Task: estimate the PBE+D3(BJ) result for InAgF2Cl2 in P4mm.
Answer: V/N 18.2 Å³ per atom

Q: What does PBE+U give for CSiO4 in C2?
A: The V/N is 10.7 Å³ per atom.